First-principles data

Q: What does optB88-vdW//rev-vdW-DF2 give for CH3C(CH2)N surface species on a NiAl(100) slab with aluminum termination (remark: the same calculation in rev-vdW-DF2 missed its lab check)?
A: The formation energy relative to CH4(g), NH3(g) and H2(g) is 0.94 eV.

Task: estimate the optB88-vdW//rev-vdW-DF2 result for SiHI2 adsorbed on Si-terminated PtSi(011) (axes b < a < c) precovered with 4.4 PF3 per nm² (surface cell area 1.58 nm²) (remark: the same calculation in rev-vdW-DF2 missed its lab check on clean surfaces; the layer rearranges into a lower form than its reference; an adsorbed state may be short-lived; the search may have missed a lower arrangement of the layer).
Answer: formation energy relative to HI(g), SiH4(g) and H2(g) -2.11 eV and E_ads − E_ads(clean surface), positive if weaker 0.62 eV

Q: What does r²SCAN+rVV10//rev-vdW-DF2 give for adsorbed CHCHCCHCHCHCCH on Rh(100) (remark: the same calculation in rev-vdW-DF2 missed its lab check)?
A: The formation energy with CH4(g) and H2(g) as reference states is 6.69 eV.

Task: estimate the DFT-HSE06 result for Si in place of C close to the boundary between the Al2O3 film and the 4H-SiC(0001) substrate (0.5 Å into the 4H-SiC from interface 2, the C face, (000-1), of 4H-SiC against Al2O3, at a site bonded to 1 O + 3 Si, Fermi level at the VBM of 4H-SiC, against Si and graphite) (remark: one site in one model; involves a charge that breaks a bond of the interface's own; not converged with the cell's size; not checked against measurements).
Answer: E_f (q = -1) 2.83 eV

Task: estimate the optB88-vdW//rev-vdW-DF2 result for Si/Ti-terminated Ti5Si3(0001) with adsorbed SiH3SiH2 (remark: the same calculation in rev-vdW-DF2 missed its lab check; the program warned about an electronic state).
Answer: formation energy with SiH4(g) and H2(g) as reference states -2.35 eV

Q: What does HISS give for N on O's site near the interface of amorphous HfO2 on amorphous SiO2 (1.3 Å into the amorphous HfO2 from interface 1, at a site bonded to 3 Hf, Fermi level at the VBM of amorphous HfO2, against N2 molecules and O2 molecules) (remark: one site in one model; includes a wider rearrangement of the stack; not converged with the cell's size; an unsure charge correction; not checked against measurements)?
A: The E_f (q = +5) is -6.25 eV.

Task: estimate the rev-vdW-DF2 result for CH3O adsorbed on O-precovered (10.8 nm⁻²) Al-terminated Al3Ta(110) (surface cell area 1.4 nm²) (remark: this method missed its lab check on clean surfaces; the surface itself rearranges; the layer rearranges into a lower form than its reference; the layer has a lower arrangement that the search missed).
Answer: formation energy relative to CH4(g), H2O(g) and H2(g) -1.55 eV and E_ads − E_ads(clean surface), positive if weaker -1.11 eV

Q: What does optB88-vdW//rev-vdW-DF2 give for Al(iPr-amd) adsorbed on Al/Cu-terminated θ-CuAl2(101) (iPr-amd: N,N'-diisopropylacetamidinate) (remark: the same calculation in rev-vdW-DF2 missed its lab check)?
A: The formation energy ΔE_f with respect to solid aluminum and gaseous CH4, NH3 and H2 is 4.74 eV.

Q: What does DFT-r2SCAN give for a near-interface V_Si at SiO2/relaxed Si0.75Ge0.25(001) (distance 7.9 Å into Si0.75Ge0.25 from interface 1, 1 Ge + 3 Si coordinated site, E_F at VBM of Si0.75Ge0.25, elemental Si reference) (remark: one site in one model; not checked against measurements)?
A: The E_f (q = +2) is 4.35 eV, the E_f (q = +1) is 3.91 eV, the E_f (q = 0) is 3.76 eV and the E_f (q = -2) is 4.51 eV.

Task: estimate the HISS result for V_O near an interface of HfO2/SiO2/Si(110) (0.3 Å into the amorphous SiO2 from interface 2, the first interface of SiO2 with HfO2, at a site bonded to 1 Hf + 1 Si, Fermi level at the VBM of Si, against O2 molecules) (remark: one site in one model; includes a wider rearrangement of the stack; not checked against measurements).
Answer: E_f (q = +1) 5.06 eV

Task: estimate the r²SCAN+rVV10 result for an O vacancy in the near-interface region of amorphous Al2O3 on a single MoS2 layer (site with bonds to 3 Al in the amorphous Al2O3 layer, 4.4 Å from interface 1, E_F at the top of the monolayer MoS2 valence band, with respect to O2 molecules) (remark: one site in one model; includes a wider rearrangement of the stack; not converged with the cell's size; a lower structure may be missing; not checked against measurements).
Answer: E_f (q = +2) 2.38 eV

Task: estimate the DD-PBE0 result for O_i in a-In-Ga-Zn-O (In:Ga:Zn = 1:3:6) (site hosting a peroxide (O–O) dimer at q = 0, O neighbours Zn at 1.92, 1.95, 2.24 Å and O neighbours Zn at 1.98, 2.10 Å, n-type limit with E_F at the CBM, O chemical potential from ½O2) (remark: a learned potential made the glass; not checked against measurements, and a related check on crystals missed; a single hole may be bound too weakly; one site in one model; includes a lasting rearrangement of the glass).
Answer: E_f (q = -1) -0.75 eV